{"formula": "TiNb8", "sg": "I4/mmm", "xc": "r²SCAN", "shear modulus of elasticity [GPa]": 26.9, "modulus of elasticity in tension [GPa]": 76.5, "Poisson ratio": 0.42, "density [g/cm³]": 8.15, "modulus of hydrostatic compression [GPa]": 167, "universal anisotropy index (5G_V/GR + KV/KR − 6)": 2.6}
{"formula": "SrRhPdAl5", "sg": "Imm2", "xc": "r²SCAN", "shear modulus of elasticity [GPa]": 42.0, "modulus of elasticity in tension [GPa]": 107, "Poisson ratio": 0.28, "density [g/cm³]": 4.77, "modulus of hydrostatic compression [GPa]": 79.0, "universal anisotropy index (5G_V/GR + KV/KR − 6)": 0.26}